{"compound": "Eu2GeO4(CO3)", "space_group": "P-1", "method": "r²SCAN", "hole mass (at 22° from [110]) [m_e]": 3.3, "hole mass (at 23° from [1−10]) [m_e]": 11, "hole mass (at 12° from c) [m_e]": 24}
{"compound": "Sr2ZnBiSb", "space_group": "Cmc21", "system": "121Sb Mössbauer spectrum", "method": "r2SCAN+rVV10", "isomer shift against InSb (Sb) [mm/s]": 1.06, "quadrupole coupling (Sb) [mm/s]": 7.84, "field gradient Vzz (Sb) [×10²¹ V/m²]": 17.9, "field gradient's asymmetry (Sb)": 0.99}
{"compound": "La3Zn8In3", "space_group": "Immm", "method": "r²SCAN", "mean Bader charge (La) [e]": 1.42, "mean Bader charge (Zn) [e]": -0.41, "mean Bader charge (In) [e]": -0.33}
{"compound": "La5Zn2Ga5", "space_group": "C2/m", "method": "r²SCAN", "electrons per atom (filled shells, Ga 4s)": 1.2, "band centre from the Fermi level (filled shells, Ga 4s) [eV]": -5.98, "electrons per atom (filled shells, Ga 4p)": 2.3, "band centre from the Fermi level (filled shells, Ga 4p) [eV]": -1.53}
{"compound": "BaSn2Sb2", "space_group": "R-3m", "method": "r2SCAN+rVV10", "mean Bader charge (Ba) [e]": 1.26, "mean Bader charge (Sn) [e]": 0.33, "mean Bader charge (Sb) [e]": -0.95}
{"compound": "Ru(HF2)F3", "space_group": "C2/c", "method": "r2SCAN+rVV10", "electron density of states mass [m_e]": 22, "effective density of conduction states at 300 K [per cm³]": 2.6e+21, "distance to the next conduction band of its spin [eV]": 0.00, "hole mass [m_e]": 7.1, "hole density of states mass [m_e]": 16, "effective density of valence states at 300 K [per cm³]": 1.5e+21}
{"compound": "La8PtZn2", "space_group": "C2/m", "method": "r²SCAN", "remark": "metallic, and in good metals electrons carry most of the heat", "bulk over shear modulus": 2.98, "longitudinal sound speed [km/s]": 2.81, "transverse sound speed [km/s]": 1.35, "mean sound speed [km/s]": 1.52, "Debye temperature [K]": 145, "minimum lattice thermal conductivity [W/(m K)]": 0.31}
{"compound": "Zr4Rh2N", "space_group": "Fd-3m", "method": "r²SCAN", "interband ε2 (0.5 eV)": 62, "interband ε2 (0.75 eV)": 59, "interband ε2 (1 eV)": 45, "interband ε2 (1.25 eV)": 27, "interband ε2 (1.5 eV)": 22, "interband ε2 (2 eV)": 17}
{"compound": "NpPd2Si2", "space_group": "I4/mmm", "method": "r²SCAN", "mean Bader basin volume (Np) [Å³]": 20.5, "mean Bader basin volume (Pd) [Å³]": 18.1, "mean Bader basin volume (Si) [Å³]": 15.2}
{"compound": "ScMnCu4Ga2", "space_group": "P4/mmm", "method": "r²SCAN", "electrons per atom (filled shells, Sc 3d)": 2.1, "band centre from the Fermi level (filled shells, Sc 3d) [eV]": -2.39, "electrons per atom (filled shells, Mn 3d)": 5.6, "band centre from the Fermi level (filled shells, Mn 3d) [eV]": -3.14, "electrons per atom (filled shells, Cu 3d)": 9.7, "band centre from the Fermi level (filled shells, Cu 3d) [eV]": -3.51}
{"compound": "PrNi3", "space_group": "R-3m", "method": "r²SCAN", "states at the Fermi level per eV per atom of its element (Pr 5d)": 0.42, "states at the Fermi level per eV per atom of its element (Ni 3d)": 0.71}
{"compound": "TaNb14Zn", "space_group": "P4/mmm", "method": "r²SCAN", "mean interband ε2 from 800 to 2500 nm": 57}
{"compound": "V6IrSi", "space_group": "Pm-3", "method": "r²SCAN", "states at the Fermi level per eV per atom of its element (V 3d)": 1.13, "states at the Fermi level per eV per atom of its element (Ir 5d)": 0.34, "states at the Fermi level per eV per atom of its element (Si 3p)": 0.17}
{"compound": "lintisite (Na3LiTi2Si4O14·2H2O)", "method": "r²SCAN", "field gradient Vzz (Li) [×10²¹ V/m²]": 0.07, "field gradient's asymmetry (Li)": 0.99, "quadrupole coupling size (Li) [MHz]": 0.068, "highest NQR line (Li) [MHz]": 0.039, "field gradient Vzz (Ti) [×10²¹ V/m²]": 2.41, "field gradient's asymmetry (Ti)": 0.95}
{"compound": "TlZrS2Cl", "space_group": "P2_1/m", "method": "r2SCAN+rVV10", "mean Bader charge (Tl) [e]": 0.71, "mean Bader charge (Zr) [e]": 2.24, "mean Bader charge (S) [e]": -1.14, "mean Bader charge (Cl) [e]": -0.68}
{"compound": "MgCr2Sb2(PO4)4", "space_group": "P-1", "method": "HSE", "computed band gap [eV]": 3.5}
{"compound": "Y6AgGa2", "space_group": "Immm", "method": "r²SCAN", "reflectance (450 nm) [%]": 48, "reflectance (550 nm) [%]": 52, "reflectance (633 nm) [%]": 51, "reflectance (650 nm) [%]": 51}
{"compound": "CuTa2Se6", "space_group": "C2/m", "method": "r2SCAN+rVV10", "permittivity at 633 nm (ε1)": 8.6, "permittivity at 633 nm (ε2)": 12}
{"compound": "PtCrRhO6", "space_group": "P-31c", "method": "r²SCAN", "electrons per atom (filled shells, O 2p)": 4.8, "band centre from the Fermi level (filled shells, O 2p) [eV]": -4.45}
{"compound": "LaRh6GeSb3", "space_group": "P-6m2", "method": "r²SCAN", "volume [Å³ per atom]": 18}
{"compound": "Y2MgC", "space_group": "P6_3/mmc", "method": "r²SCAN", "colour CIELAB (L*)": 73, "colour CIELAB (a*)": 2, "colour CIELAB (b*)": 11, "colour CIELAB (C*)": 11}
{"compound": "Tl6MgCl8", "space_group": "Fm-3m", "method": "r2SCAN+rVV10", "electrons per atom (filled shells, Tl 6s)": 1.9, "band centre from the valence band top (filled shells, Tl 6s) [eV]": -3.36, "electrons per atom (filled shells, Tl 6p)": 0.7, "electrons per atom (filled shells, Cl 3p)": 5.5, "band centre from the valence band top (filled shells, Cl 3p) [eV]": -2.14}
{"compound": "SrSn(PO4)2", "space_group": "P-3", "method": "r2SCAN shifted to the HSE06 gap", "onset of direct absorption at 1 per μm [eV]": 6.43, "computed onset above band gap [eV]": 0.56, "onset of direct absorption at 10 per μm [eV]": 6.95, "direct absorption at 589 nm [per μm]": 0.00, "efficiency of an ideal solar cell 0.5 μm thick by direct absorption [%]": 0.0}
{"compound": "K6MgO4", "space_group": "P6_3mc", "method": "r²SCAN", "nearest neighbours (Mg–O) [Å]": 2.00, "nearest neighbours (K–O) [Å]": 2.65}
{"compound": "Mg2Rh5ZnB2", "space_group": "P4/mbm", "method": "r²SCAN", "formation energy [eV per atom]": -0.6}
{"compound": "BaTi6O13", "space_group": "P-1", "method": "r2SCAN shifted to the HSE06 gap", "onset of direct absorption at 1 per μm [eV]": 4.43, "computed onset above band gap [eV]": 0.12, "onset of direct absorption at 10 per μm [eV]": 4.59, "direct absorption at 589 nm [per μm]": 0.00, "efficiency of an ideal solar cell 0.5 μm thick by direct absorption [%]": 0.0}
{"compound": "C10H8F3LiN4O", "space_group": "P-1", "method": "r2SCAN+rVV10", "elastic constant (C44) [GPa]": 3.9, "elastic constant (C55) [GPa]": 9.6, "elastic constant (C66) [GPa]": 6.5, "elastic constant (C14) [GPa]": 0.6, "elastic constant (C15) [GPa]": -7.8, "elastic constant (C16) [GPa]": -0.4}
{"compound": "Y8Ge5Se", "space_group": "I-4", "method": "r²SCAN", "magnetisation [T]": 0.067, "spin polarisation at Fermi level [%]": 74}
{"compound": "ordered Ta0.5Nb0.5Al3", "space_group": "P4/mmm", "method": "r²SCAN", "interband ε2 (3 eV)": 33, "interband ε2 (5 eV)": 15}
{"compound": "Na2USnCl8", "space_group": "P2/m", "method": "r2SCAN+U", "magnetic moment [μB per atom]": 0.2}
{"compound": "AgAu2", "space_group": "P-3m1", "method": "r²SCAN", "plasma frequency [eV]": 8.40, "rms Fermi velocity [×10⁵ m/s]": 13.3, "resistivity times mean free path [×10⁻¹⁶ Ω m²]": 9.55, "lowest plasma frequency [eV]": 8.37, "highest plasma frequency [eV]": 8.47, "resistivity times mean free path along best axis [×10⁻¹⁶ Ω m²]": 9.22}
{"compound": "Hf6InSn", "space_group": "P4/mmm", "method": "r²SCAN", "resistivity times mean free path along worst axis [×10⁻¹⁶ Ω m²]": 18.6}